| compound | system | method | remark | result |
|---|---|---|---|---|
| amorphous La2O3 | reaction La-O + HF → La-F + H-O of one molecule with one La-O bond, at one 2.46 Å bond picked as typical, with the attacked La bonded to 7 O, and the leaving O to 4 La at angles of 104°, 106° and 135° to the bond | r2SCAN on r2SCAN+rVV10 geometries | the same calculation in r2SCAN+rVV10 missed its lab check on reaction energies; a learned potential made the glass; other bonds change too; the search is unsure in glasses with a metal; the molecule falls apart with no barrier | net reaction energy E_rxn (reference: molecule in vacuum and empty glass matrix, negative values favorable) -1.49 eV |
| elementary step MoI4* + SiI3* → MoI3* + SiI4* on Si-terminated Mo5Si3(110) | - | r2SCAN+rVV10//rev-vdW-DF2 | this method puts whole depositions too far uphill | ΔE of reaction with adsorbates at infinite separation -2.20 eV |
| AlN(10-10), with one NH2 on each top Al and one H on each top N | reaction N-AlMe(OiPr)* + NH2 → N-Al(OiPr)(CH2)* + NH3 (hydrogen abstraction by a radical; following N-H* + AlMe2(OiPr) → N-AlMe(OiPr)* + CH4; the grafted Al is bonded to one N and one NH2 of the surface), 0.93 nm² cell | rev-vdW-DF2//r2SCAN+rVV10 | not checked against measurements | reaction energy from separated reactants to separated products -0.51 eV; ΔE (separated reactants → adsorbed products, before desorption) -0.74 eV; gaseous product desorption energy 0.23 eV |
| clean (111) surface of Ir | reaction Ru(EtCp)2 → C14H17Ru* + H* (dissociative adsorption), 1.02 nm² surface cell | RPBE//r2SCAN+rVV10 | not checked against measurements | reaction energy at the most stable site found, from separated reactants to product 1.28 eV |
| amorphous Si3N4 surface with 4.3 NH2 nm⁻² and 4.3 NH nm⁻² | reaction N-H* + HfCpCl3 → N-Hf(C5H5)Cl2* + HCl (HfCpCl3 = trichloro(cyclopentadienyl)hafnium) at a full inhibitor layer of acetylacetone (enol) (bound by Hacac + NH2* → C5H7O2* + NH3; 3.4 per nm²), less one molecule per cell,, 1.16 nm² supercell | HSE06-D3(BJ)//r2SCAN+rVV10 | not checked against measurements; its edge-sharing tetrahedra may be unusually reactive; one patch of a glass that a learned potential made; the separated products may be too high; the slab has a lower form | reaction energy from the separated reactants to the separated products 1.28 eV |
| the reaction CHCHO* → C2H2* + O* on Mo(110) | - | r2SCAN+rVV10//rev-vdW-DF2 | not checked against measurements | ΔE of reaction with adsorbates at infinite separation -2.56 eV |
| CCCCC* dissociation to CCC* + C2* on NiSi2(111)-Si | - | optB88-vdW//rev-vdW-DF2 | not checked against measurements | ΔE of reaction with adsorbates at infinite separation 0.52 eV |
| the reaction MoO(OH)Br2* → MoO2Br2* + H* on Si-terminated Mo3Si(110) | - | optB88-vdW//rev-vdW-DF2 | this method puts whole depositions too far uphill | ΔE of reaction with adsorbates at infinite separation -0.05 eV |
| splitting of chemisorbed SiBr2CH3 into adsorbed SiBrCH3 and a bromine adatom on Si-terminated WSi2(112) with the tetragonal structure | - | r2SCAN+rVV10//rev-vdW-DF2 | not checked against measurements | ΔE of reaction with adsorbates at infinite separation -0.51 eV |
| CHNH* → CH* + NH* over the Si-terminated (011) facet of PtSi (b < a < c) | - | r2SCAN+rVV10//rev-vdW-DF2 | not checked against measurements; the surface itself rearranges | ΔE of reaction with adsorbates at infinite separation 0.77 eV |
| loss of one H atom from adsorbed SiHF2 to the Ni/Si-terminated NiSi(111) surface, leaving SiF2* and H* | - | optB88-vdW//rev-vdW-DF2 | not checked against measurements | ΔE of reaction with adsorbates at infinite separation -0.47 eV |
| vitreous Zr2Al2O7 | reaction Al-O + NH3 → Al-NH2 + H-O of one molecule with one Al-O bond, for one 1.83 Å Al–O bond chosen for a low-energy transition state, attacked Al bonded to 5 O, leaving O bonded to 2 Al and 1 Zr at 111° and 127° to that bond | r2SCAN on r2SCAN+rVV10 geometries | the same calculation in r2SCAN+rVV10 missed its lab check on reaction energies; a learned potential made the glass; other bonds change too; the search is unsure in glasses with a metal; the attacked bond doesn't fully break | net reaction energy E_rxn (reference: molecule in vacuum and empty glass matrix, negative values favorable) 0.79 eV |
| hydroxylated m-ZrO2(-111) slab carrying 4.5 bridging OH per nm² | reaction RuCpEt(CO)2 → Ru(C5H5)(CO)2* + Et* (RuCpEt(CO)2 = dicarbonyl(cyclopentadienyl)(ethyl)ruthenium), 1.33 nm² supercell | rev-vdW-DF2//r2SCAN+rVV10 | not checked against measurements | adsorbed-product state energy with respect to the isolated reactants 0.52 eV |
| otherwise H-covered 4H-SiC(000-1) | reaction BH2* → BH* + H* (decomposition of an adsorbed fragment; the group's H moves to a surface C atom that is two bonds from its site) at two neighbouring top atoms (C-BH2 and bare C), 0.98 nm² cell | HSE06-D3(BJ)//r2SCAN+rVV10 | not checked against measurements | Δ_rE -0.07 eV |
| clean (0001) surface of Ru | reaction ZnEt2 → ZnEt* + Et* (dissociative adsorption), 1.01 nm² surface cell | r2SCAN+rVV10 | not checked against measurements | ΔE_rxn from the separated reactants to the product -2.62 eV; reaction energy at the most stable site found, from separated reactants to product -2.73 eV |
| reaction TaCp(CO)3* → Ta(CO)3* + (Cp)* on Al-terminated Al3Ta(110) | - | rev-vdW-DF2 | this method puts whole depositions too far uphill | ΔE of reaction with adsorbates at infinite separation 0.18 eV |